Simulation summary

compound  system  method  remark  EIS relative to neutral site + H₂(g) [eV]  final-state energy relative to the isolated neutral site and gas-phase H₂ [eV]
a regular In-O bond near the interface of amorphous SiO2 on amorphous InGaZnO4 (model 2)  0.4 Å into the amorphous SiO2 from interface 1, total charge 0, reaction: among the atoms of In-O + H2, a step that breaks H-H and forms In-H and O-H  r2SCAN+rVV10  one path at one site in one model; not checked against measurements  0.00  1.36